Computed values

am-InGaZnO4, O atom (neighbours Ga at 1.82 Å (which has 4 O), Zn at 2.04 Å (5 O), In at 2.10 Å (5 O)), defect-free, quenched sample 5, 1 eV broadening, energy scale calibrated to ZnO's measured peak; r2SCAN with half a core hole (remark: such values missed their lab check; a learned potential made the glass); onset of the O K-edge absorption (where the cross-section reaches 0.25 Mb) 531.79 eV; centroid of the O K-edge absorption (over 528 to 548 eV) 538.70 eV; peak energy of the O K-edge absorption (1st of 4 peaks) 533.5 eV; peak energy of the O K-edge absorption (2nd of 4 peaks) 535.5 eV; peak energy of the O K-edge absorption (3rd of 4 peaks) 538.6 eV; peak energy of the O K-edge absorption (4th of 4 peaks) 546.0 eV